Simulation summary

PBEsol+U predicts that Gd2CuO4 in I4/mmm (on the r2SCAN+U structure) (remark: on the structure from r²SCAN+U, of the electrons alone, at long wavelengths) has a refractive index of 2.63 and a birefringence of 0.654.

B3LYP gives barite-type lead sulfate (remark: of the electrons alone, at long wavelengths) a refractive index of 1.79 and a birefringence of 0.0253. Measurements on PbSO4 (Pnma) find a refractive index of 1.88 (anglesite, at 589 nm, birefringent) and a size of the birefringence of 0.017 (anglesite, single crystal, at 589 nm, natural gem crystal).

DFT (r2SCAN) predicts that scheelite-type sodium periodate (remark: of the electrons alone, at long wavelengths) has a refractive index of 1.72 and a birefringence of 0.0467. Experiment gives NaIO4 (I41/a) a refractive index of 1.743 (H0_4, tetragonal, at 589 nm, along c).

revPBE+D3 gives γ-copper(I) chloride (remark: of the electrons alone, at long wavelengths) a refractive index of 2.24 and a birefringence of 0.000. Measurements on CuCl (F-43m) find a refractive index of 1.996 (single crystal, at 535 nm, 298 K).